Computed values

PW91 predicts that ordered Si0.5Ge0.25Sn0.25 (Pmm2, #25) (+3% strain applied along the [001] axis) has a volume of 25 Å³/atom.